Simulation summary

Ag (001) in contact with NbSi2 (11−21) was studied in r²SCAN+rVV10, where its work of separation W_sep equals 2.18 J m⁻², its adhesion work (no more than twice the surface energy of the metal) equals 2.18 J m⁻², its contact angle θ equals 47 ° and its interlayer distance at the interface equals 2.07 Å.
the YAlxSc1−xO3 (x = 0.5)/KTaxSb1−xO3 (x = 0.25) heterojunction, strained to SrTiO3 (001) was studied in a dielectric-dependent hybrid + SOC (remark: this method failed a lab check: barrier for electrons), where its conduction band offset E_c(KTa0.25Sb0.75O3) − E_c(YAl0.5Sc0.5O3) equals -3.829 eV.